Simulation summary

When MgCN2 (R-3m) is calculated with r2SCAN, the magnetization M is 0.00 μB per atom.
We ran dielectric-dependent PBE0 on amorphous LaNbO4 on 4H-SiC (remark: a learned potential made the glass) and found that its computed energy gap of the insulator is 5.36 eV.